Computed values

* the reactant complex of the gas-phase silylation ScBr3 + SiH2Cl2 → Sc(SiHCl2)Br2 + HBr, singlet: ωB97M-V//ωB97X-D3(BJ) (remark: not checked against measurements) enthalpy relative to the separated reactants at 298 K -67.9 kJ mol⁻¹
* low-density amorphous structure of InGaZnO4 at 5.53 grams per cubic centimetre, Ga atom (bonded to 5 O; to 4 O without the defect; 2.37 Å from the defect) at interstitial H (charge -1; as a hydroxyl; nearest metals Ga at 2.4 Å, Zn at 2.5 Å, Ga at 2.7 Å, In at 2.9 Å and Zn at 3.0 Å): r2SCAN meta-GGA (remark: not checked against measurements; a learned potential made the glass; metals trap two of the electrons, and in HSE06 such forms are almost never as stable as charge +1; includes a lasting rearrangement of the glass; without the cell's charged background, about 0.2 eV higher per unit of positive charge; with the core hole its sign may differ) Ga 1s binding energy shift in the initial-state approximation, relative to the Ga mean in the pristine film -0.30 eV, Ga 1s binding energy shift in the initial-state approximation, relative to the same atom without the defect 0.04 eV
* ligand-exchange pathway from MoOF4 + SiH2Cl2 to MoH(O)F3 + SiHCl2F in the gas phase: PW6B95-D3(BJ)//ωB97X-D3(BJ) (remark: not checked against measurements) enthalpy of activation at 298 K (singlet pathway, from separated reactants) 65.3 kJ mol⁻¹
* tetragonal (P42/nmc) HfO2 with N on 9.38% of the anion sites and compensating vacancies on 4.69% of the O sites, stress-free, Hf32O55N6 cell: r2SCAN+rVV10 (remark: this method missed its lab check; the cell is held, and may deform if free; functionals disagree widely) tr(ε^S)/3 (static, relative) 46.2, minimum principal static dielectric constant (clamped, constant strain) 25.9, intermediate principal component of the static permittivity tensor (clamped) 44.9, largest principal static εr at constant strain 67.7
* reaction [Co(C5H7O2)(H2O)4]⁺(aq) ⇌ [Co(C5H7O2)(OH)(H2O)3](aq) + H⁺(aq), ligand, in any protonation state: acetylacetonate: r2SCAN-D4/SMD//B3LYP-D4 with 12 explicit outer waters (remark: the same calculation in ωB97M-V/SMD missed its lab check; the method's mean absolute error on like measurements is 2.6 log units) acid dissociation exponent at 25 °C 4.8
* tetragonal P42/nmc ZrO2 with La substituting 6.25% of the cation sites and charge-compensating vacancies on 1.56% of the O sites, clamped to the polar phase's (001) plane at 0% biaxial strain, in its own lowest orientation, one quasi-random Zr30La2O63 cell: r2SCAN+rVV10 (remark: this method missed its lab check; functionals disagree widely) tr(ε^S)/3 (static, relative) 58.2, strain-clamped static relative permittivity normal to the film, fourfold axis perpendicular to the film normal 77.6, minimum principal static dielectric constant (clamped, constant strain) 20.3, intermediate principal component of the static permittivity tensor (clamped) 62.9, largest principal static εr at constant strain 91.4
* NbO(C2H3O2)(OH)3(H2O)⁻ (aq), octahedral, singlet, ligand bound by 1 carboxyl O; ligand, in any protonation state: acetate: B3LYP-D4/C-PCM with 12 explicit outer waters ⟨r(Nb–O_carboxyl)⟩ 2.105 angstrom, mean Nb–oxo bond distance 1.755 angstrom, average Nb–OH bond length 1.989 angstrom, average niobium–water bond length 2.465 angstrom, nHB donated to outer-shell waters 4, number of hydrogen bonds accepted from outer-sphere water molecules 7
* fully NH-covered TiN(111), with NH on the N sites that continue the bulk lattice, surface Ti atom (bonded to 6 N; 3.5 Å below the surface's top heavy atom; one of 12 alike): RPBE ΔSCF on r2SCAN+rVV10 geometries (remark: its lab check passed, but had no case like this; an idealized termination; its calibration, in a metal, may not carry over) titanium 2p3/2 electron binding energy below the Fermi level after calibration against a single experimental peak 454.74 eV
* isolated Zn⁰–Zn⁰ atom pair, lowest electronic state found, relative to the separate atoms: scalar-relativistic CCSD(T) (remark: not checked against measurements) E_int at R = 0.7 Å 456.6 eV, E_int at R = 0.8 Å 272.7 eV, E_int at R = 1 Å 102.7 eV, E_int at R = 1.1 Å 63.08 eV, E_int at R = 1.2 Å 39.83 eV, E_int at R = 1.3 Å 25.90 eV
* zinc-blende cadmium sulfide, Si_i, with the pure elements as reservoirs: HSE06 hybrid DFT (remark: a lower state may be missing; not checked against measurements) ΔEf(q = 0) with the Fermi energy at the VBM 3.80 eV
* atomic H adsorbed on clean Cu(100), coverage 0.99 per nm²: r2SCAN+rVV10 (remark: this method missed its lab check) adsorption energy (negative if bound) -2.65 eV, adsorption energy E_ads, with ½ E(H2) as the adsorbate reference -0.32 eV
* w-GaN with mutually compensating cation and nitrogen vacancies (4.17% and 4.17% of the respective sublattices), stress-free, Ga46N46 cell: DFT-LDA (remark: not checked against measurements) kt² 0.9 %
* the gas-phase dissociative ionization e⁻ + BCl2(NHtBu) → BCl2 + NHtBu⁺ (rearranged) + 2 e⁻: B2GP-PLYP-D3(BJ)//ωB97X-D3(BJ) (remark: not checked against measurements) thermodynamic threshold energy at 0 K 10.46 eV
* Al(CH3)Cp adsorbed on Al/Ir-terminated IrAl(110): optB88-vdW//rev-vdW-DF2 (remark: the same calculation in rev-vdW-DF2 missed its lab check) formation energy relative to Al(s), CH4(g) and H2(g) 3.40 eV
* Ag at the Σ11 (113)[1-10] symmetric tilt grain boundary of fcc Rh, one solute atom per 0.84 nm²: r2SCAN meta-GGA (remark: not checked against measurements) FS segregation energy with the solute staying at the site exposed by cleavage, substitutional site in bulk Rh as zero (negative = bound) -1.38 eV
* interstitial O in non-crystalline In-Zn oxide of metal ratio In:Zn = 1:1, at a site where it rests at charge 0 as a peroxide ion, with O bonded to Zn at 2.04 Å, In at 2.19 Å, In at 2.21 Å, and O bonded to Zn at 2.16 Å, In at 2.23 Å: r2SCAN meta-GGA (remark: a learned potential made the glass; not checked against measurements, and a related check on crystals missed; a single hole may be bound too weakly; one site in one model) Ec − ε(-/0) 0.58 eV, ε(-/0) − Ev 0.29 eV
* W(110)/TiN(001)/W(110) stack (bcc W, 6 atomic planes of rocksalt TiN), listed from the bottom up, matched at 15:12:15 surface cells, strained by up to 2.2%, each crystal's close-packed rows turned from the last one's by 8° then 8°: RPBE (remark: the same calculation in r2SCAN missed its lab check; an idealized interface) thermodynamic work of adhesion, upper tungsten on TiN 1.90 J/m^2
* AlCu (C2/m, No. 12), Al_i, cell with β = 125°: r2SCAN + transition-state theory with r2SCAN vibrations (remark: this method missed its lab check on diffusion in compounds; its lowest form is Al on Cu's site plus Cu interstitial; the path runs obliquely to this direction) lg D of the migrating defect in the [100] direction (a axis), D in cm² s⁻¹, 300 °C -12.5
* decomposition step of surface-bound cyclic C(CHCH)CHCHCHCH to cyclic C(CCH)CHCHCHCH plus adsorbed H on Mo(110): harmonic transition-state theory on rev-vdW-DF2 (remark: this method missed its lab check on barriers) log10(kf/s⁻¹) at 200 °C 8.0, log10(kf/s⁻¹) at 300 °C 8.9, log10(kf/s⁻¹) at 400 °C 9.5, log10 of the reverse rate coefficient in s⁻¹ per surface site at 300 °C, for unit coverages of the reacting species 4.6
* a-HfO2 with an OH site density of 6.7 sites/nm², reaction O-H* + SnCl4 → O-SnCl3* + HCl, 1.19 nm² cell, gas at 10 Pa: transition-state theory on HSE06-D3(BJ)//r2SCAN+rVV10 (remark: r2SCAN+rVV10 missed its lab check on sticking probabilities; a lower path may exist; one patch of a glass that a learned potential made; the saddle may be that of another motion) log10(r_net / s⁻¹) per site at 150 °C, competing reactions neglected -3.9, log10(r_net / s⁻¹) per site at 250 °C, competing reactions neglected -0.6, log10(r_net / s⁻¹) per site at 350 °C, competing reactions neglected 1.7, log10(r_net / s⁻¹) per site at 450 °C, competing reactions neglected 3.3
* the gas-phase ion-pair formation e⁻ + SiH(SiH3)2 → Si(SiH3)2⁺ + H⁻ + e⁻: ωB97M-V//ωB97X-D3(BJ) (remark: not checked against measurements) thermodynamic threshold energy at 0 K 10.04 eV
* T-phase (P42/nmc) ZrO2 (110) film with 2 layers of metal ions and vacuum on both sides, indexed on a 3.6 × 3.6 × 5.2 Å cell, with 2 × (O replaced by 2 F) on each face per 26 Å² cell: HSE06 on r2SCAN+rVV10 geometries (remark: not checked against measurements; the film left that phase as it relaxed, and what it became depends on the search; the bare film was held to its symmetry) energy of the exchange reaction between the bare film and HF, evolving H2O, per O replaced by 2 F (negative if exothermic) -3.384 eV
* 4H-SiC:P (P63mc, 1.56% of Si sites, [P] = 7.6×10²⁰ cm⁻³), periodic array of neutral dopants, site beside 4 C (quasi-cubic), at the undoped r2SCAN lattice, site symmetry 3m, no spin-orbit coupling: r2SCAN meta-GGA (remark: not checked against measurements) computed EC − EV of the undoped host 2.605 eV
* Sn at the (11-21)[1-100] symmetric tilt grain boundary in hcp Ru, one solute atom per 0.84 nm²: r2SCAN meta-GGA (remark: not checked against measurements; the host has moments that may be an artifact) E_seg^FS (substitutional site in bulk Ru → most stable site on either fracture surface, negative = bound) -3.15 eV